First-principles data

Within our DFT code (r²SCAN), 4H-SiC, doped with 10^20.45 cm⁻³ Al, grown at 2200 °C with anion share 1 and 10^−1 bar of hydrogen (remark: hydrogen from H2 or its compound with the anion, whichever gives it the lower chemical potential) is found to have a common logarithm of the number of holes per cubic centimeter of 20.45, an acceptor level EA of 0.160 eV, a log10 dopant solubility [cm^-3] of 20.65 and a μ − μ_sat of -0.203 eV.

BP doped with beryllium (10^19.05 cm⁻³) and oxygen (10^16 cm⁻³) at a growth temperature of 1100 °C and an anion share of 1 was studied in VASP (PBEsol with hybrid band edges), where its common logarithm of the number of holes per cubic centimeter equals 18.82, its common logarithm of the compensating charge per cubic centimetre equals 17.06 and its μ − μ_sat equals 1.43 eV.

SnSe doped to 10^17.5 cm⁻³ with sodium and grown at 300 °C with the anion chemical potential a fraction 1 of the way from the anion-poor to the anion-rich limit was studied in our DFT code (r²SCAN), where its common logarithm of the number of holes per cubic centimeter equals 19.36 and its μ − μ_sat equals -0.367 eV.

zinc-doped InAs with a dopant concentration of 10^16.1 cm⁻³, annealed at 400 °C after growth at 750 °C, an anion share of 0.75 and a hydrogen partial pressure of 10^−1 bar was studied in VASP (PBEsol), where its common logarithm of the number of holes per cubic centimeter equals 18.21, its acceptor level EA equals 0.0153 eV, its log10 dopant solubility [cm^-3] equals 20.70 and its μ − μ_sat equals -1.32 eV.

CuInSe₂:Cd ([Cd] = 10^18 cm⁻³, growth temperature 600 °C, anion share 0.4, Cu share 0.8) was studied in VASP (PBEsol with hybrid band edges), where its common logarithm of the number of holes per cubic centimeter equals 4.283, its common logarithm of the compensating charge per cubic centimetre equals 19.24, its log10 dopant solubility [cm^-3] equals 20.98 and its μ − μ_sat equals -0.554 eV.

WS₂ doped to 10^20.7 cm⁻³ with niobium and grown at 900 °C with the anion chemical potential a fraction 0.6 of the way from the anion-poor to the anion-rich limit was studied in VASP (PBEsol with hybrid band edges), where its common logarithm of the number of holes per cubic centimeter equals 20.70 and its μ − μ_sat equals 0.332 eV.

Within VASP (PBEsol with hybrid band edges), GaAs, doped with 10^19.7 cm⁻³ Zn, grown at 550 °C with anion share 0.42 is found to have a common logarithm of the number of holes per cubic centimeter of 19.59, an acceptor level EA of 0.0223 eV and a μ − μ_sat of 0.159 eV.

Within VASP (PBEsol with hybrid band edges), 5% WSe₂-alloyed WS₂ (dopant: Ta at 10^19/cm³, T_growth: 525 °C, anion share: 0.6, hydrogen pressure during growth: 10^0 bar) (remark: hydrogen from H2 or its compound with the anion, whichever gives it the lower chemical potential) is found to have a common logarithm of the number of holes per cubic centimeter of 17.66, a common logarithm of the compensating charge per cubic centimetre of 13.1 and a μ − μ_sat of -0.431 eV.

SnS, doped with 10^18.4 cm⁻³ Na, grown at 350 °C with anion share 1 was studied in VASP (PBEsol), where its common logarithm of the number of holes per cubic centimeter equals 19.20, its log10 dopant solubility [cm^-3] equals 20.21 and its μ − μ_sat equals -0.396 eV.

zinc-doped GaSb with a dopant concentration of 10^19.38 cm⁻³, annealed at 400 °C after growth at 400 °C, an anion share of 1 and a hydrogen partial pressure of 10^−1 bar was studied in our DFT code (r²SCAN), where its common logarithm of the number of holes per cubic centimeter equals 19.38, its acceptor level EA equals 0.0106 eV, its common logarithm of the compensating charge per cubic centimetre equals 12.26 and its μ − μ_sat equals -0.605 eV.

ZnTe, doped with 10^19.3 cm⁻³ P, grown at 1000 °C with anion share 0.4 was studied in our DFT code (r²SCAN), where its common logarithm of the number of holes per cubic centimeter equals 19.30, its acceptor level EA equals 0.0447 eV, its common logarithm of the compensating charge per cubic centimetre equals 13.31 and its μ − μ_sat equals -0.524 eV.

Within our DFT code (r²SCAN), Ge with 50% Si, doped with 10^20 cm⁻³ B, grown at 900 °C with 10^−2.5 bar of hydrogen, annealed at 400 °C is found to have a common logarithm of the number of holes per cubic centimeter of 20.00 and a μ − μ_sat of 0.245 eV.